{"formula": "MnVC2", "sg": "P-6m2", "xc": "MACE-MPA-0 (machine-learned potential)", "mean atomic volume [Å³/atom]": 8.7}